Simulation summary

According to harmonic transition-state theory on RPBE//rev-vdW-DF2, the reaction H2* → 2 H* on Rh(211) precovered with 2.2 (Cp) per nm² (1.78 nm² cell) (remark: the layer rearranges into a higher form than its reference, and a lower one may exist) has a log10 of the reverse rate constant in s⁻¹ at 300 °C, per site at unit coverages of 1.2 and a base-10 logarithm of the reaction probability per incident gas molecule at 300 °C, if not blocked by the layer of -8.6.
At the harmonic transition-state theory on RPBE//rev-vdW-DF2 level, the reaction Ir(acac)3* → Ir(CH3C(O)CHC(CH2)O)(acac)2* + H* on Ir(100) (acac: acetylacetonate) shows a log10 of the reverse rate constant in s⁻¹ at 300 °C, per site at unit coverages of 5.8 and a common logarithm of the reaction probability per molecule striking the surface from the gas at 300 °C of -18.5.